Calculated properties

| compound | symmetry | functional | remark | highest zone-center phonon frequency [cm-1] |
|---|---|---|---|---|
| Ag2TeBr6 | R-3 | rev-vdW-DF2 | without LO-TO splitting | 177 |